First-principles data

r2SCAN+rVV10 run on Ba₃Yb₂O₅Cl₂ [I4/mmm] finished: V/N = 19.4 Å³/atom
r2SCAN+rVV10 run on CsTlPb2F6 [Pmc21] finished: V/N = 20.0 Å³/atom
r2SCAN+D4 run on C4O2N4S2 [C2/m] finished: density = 1.86 g/cc
hybrid DFT (HSE06) run on MgZnO2 [I-42d] finished: computed band-gap energy = 3.73 eV; vs expt.: Mg0.5Zn0.5O (alloy): band gap 4.5 eV (film, metastable solid solution)
DFT (r2SCAN) run on Cs₂BaSnTe₄ [I-42m] finished: magnetic moment per atom = 0.00 μ_B/atom
r2SCAN+U run on Ba₅LaNi₂O₁₀ [Fmm2] finished: V/N = 16.5 Å³/atom
DFT (PBE) run on ErTiGe [P4/nmm] finished: density = 7.71 g/cc, energy relative to the most stable decomposition products = -22 meV per atom, DOS(E_F) = 0.82 per eV per atom
PBEsol+DMFT at 600 K, paramagnetic run on Na₂Mn₃I₈ [R-3m] finished: maximum DMFT instantaneous local moment √⟨m_z²⟩ = 4.87 Bohr magnetons, maximum persistent local moment μ_loc (one Cartesian component, paramagnetic DMFT) = 4.9 Bohr magnetons, E_g (DMFT, paramagnetic) = 4.0 eV